First-principles data

Formula	Space group	Method	Result
Mo2Er2C3	C2/m	r2SCAN meta-GGA	states at the Fermi level per eV per atom of its element (Er 5d) 0.19; states at the Fermi level per eV per atom of its element (Mo 4d) 0.38; states at the Fermi level per eV per atom of its element (C 2p) 0.085
Au2Cs5Po	I4/mcm	r2SCAN meta-GGA	states at the Fermi level per eV per atom of its element (Au 5d) 0.010; states at the Fermi level per eV per atom of its element (Po 6p) 0.24
PdNi3TiHf2As4	Pm	r2SCAN meta-GGA	states at the Fermi level per eV per atom of its element (Hf 5d) 0.20; states at the Fermi level per eV per atom of its element (Ti 3d) 0.41; states at the Fermi level per eV per atom of its element (Ni 3d) 0.17; states at the Fermi level per eV per atom of its element (Pd 4d) 0.072; states at the Fermi level per eV per atom of its element (As 4s) 0.005; states at the Fermi level per eV per atom of its element (As 4p) 0.065
PdTe2	Cmce	r²SCAN+rVV10	states at the Fermi level per eV per atom of its element (Pd 4d) 0.30; states at the Fermi level per eV per atom of its element (Te 5s) 0.029; states at the Fermi level per eV per atom of its element (Te 5p) 0.47
Sc6FeTe2	P-62m	r2SCAN meta-GGA	states at the Fermi level per eV per atom of its element (Sc 3d) 1.02; states at the Fermi level per eV per atom of its element (Fe 3d) 0.55; states at the Fermi level per eV per atom of its element (Te 5s) 0.004; states at the Fermi level per eV per atom of its element (Te 5p) 0.042
Ag8Sc3	C2/m	r2SCAN meta-GGA	states at the Fermi level per eV per atom of its element (Sc 3d) 0.93; states at the Fermi level per eV per atom of its element (Ag 4d) 0.046
Ir2MgSi	Fm-3m	r2SCAN meta-GGA	states at the Fermi level per eV per atom of its element (Ir 5d) 0.31; states at the Fermi level per eV per atom of its element (Si 3p) 0.11
CrAu3	Pmmn	r2SCAN meta-GGA	states at the Fermi level per eV per atom of its element (Cr 3d) 0.35; states at the Fermi level per eV per atom of its element (Au 5d) 0.057
FeCl4	Cmmm	r²SCAN+U+rVV10	states at the Fermi level per eV per atom of its element (Fe 3d) 0.037; states at the Fermi level per eV per atom of its element (Cl 3p) 0.51
Ti2PtAu	P4/mmm	r2SCAN meta-GGA	states at the Fermi level per eV per atom of its element (Ti 3d) 1.00; states at the Fermi level per eV per atom of its element (Pt 5d) 0.29; states at the Fermi level per eV per atom of its element (Au 5d) 0.15
Ga5Cu6La3	Immm	r2SCAN meta-GGA	states at the Fermi level per eV per atom of its element (La 5d) 1.04; states at the Fermi level per eV per atom of its element (La 4f) 0.097; states at the Fermi level per eV per atom of its element (Cu 3d) 0.15; states at the Fermi level per eV per atom of its element (Ga 4s) 0.057; states at the Fermi level per eV per atom of its element (Ga 4p) 0.66
Pt6Sc5Y	Cmmm	r2SCAN meta-GGA	states at the Fermi level per eV per atom of its element (Y 4d) 0.49; states at the Fermi level per eV per atom of its element (Sc 3d) 0.54; states at the Fermi level per eV per atom of its element (Pt 5d) 0.23